crystal; space group; method; enthalpy of formation [eV/atom]
Gd5Ge3O; P63/mcm, No. 193; DFT (r2SCAN); -1.4
potassium rhenium sulfide (K3ReS4); Cmc21, No. 36; r²SCAN+rVV10; -1.0